First-principles data

formula, method, remark, result
(Ti0.56Zr0.44)O2 glass, r²SCAN+rVV10, a learned potential made the glass, harmonic vibrational heat capacity per unit mass at 500 K 0.668 J g⁻¹ K⁻¹; harmonic vibrational heat capacity per unit mass at 600 K 0.693 J g⁻¹ K⁻¹
Al-Ca-Si-O glass (cation ratio Al:Ca:Si = 76:13:11), r²SCAN with HSE06's shift, a learned potential made the glass, calculated Tauc gap 5.692 eV; refractive index at a wavelength of 633 nm 1.657
amorphous Ge17Se55S28, r²SCAN+rVV10, a learned potential made the glass; this method failed its lab check; its conductivities tend to be low, thermal conductivity at 600 K from Allen-Feldman theory 0.129 W m⁻¹ K⁻¹
amorphous Al54Si46 oxynitride with 49% N, r²SCAN+rVV10, a learned potential made the glass; this method failed its lab check; its conductivities tend to be low, κAF(300 K) 1.30 W m⁻¹ K⁻¹; α(300 K) 0.597 mm²/s
Zr-Ta-Hf-O glass (cation ratio Zr:Ta:Hf = 48:42:10), r²SCAN+rVV10, a learned potential made the glass, minimum thermal conductivity at room temperature (Cahill-Pohl model) 0.94 W m⁻¹ K⁻¹; Cahill–Pohl κ_min in the high-temperature limit 1.0 W m⁻¹ K⁻¹; speed of sound (longitudinal) 4.95 km/s; transverse sound velocity vt 2.58 km/s
non-crystalline Co2Fe2Y, r²SCAN, a learned potential made the glass, harmonic vibrational heat capacity per unit mass at 100 K 0.239 J g⁻¹ K⁻¹; harmonic vibrational heat capacity per unit mass at 150 K 0.307 J g⁻¹ K⁻¹; harmonic vibrational heat capacity per unit mass at 200 K 0.339 J g⁻¹ K⁻¹; harmonic vibrational heat capacity per unit mass at 250 K 0.356 J g⁻¹ K⁻¹; harmonic vibrational heat capacity per unit mass at room temperature 0.367 J g⁻¹ K⁻¹; harmonic vibrational heat capacity per unit mass at 400 K 0.377 J g⁻¹ K⁻¹
Si20.7Sr12.2Al7.7O48.2N11.3 glass, r²SCAN+rVV10, a learned potential made the glass; this method failed its lab check; its conductivities tend to be low, thermal conductivity at 600 K from Allen-Feldman theory 0.870 W m⁻¹ K⁻¹
amorphous B66N26C8 at 3.087 g/cm³, r²SCAN+rVV10, a learned potential made the glass; the glass is under strong stress, optical relative permittivity ε_opt 10.1; εs 15.6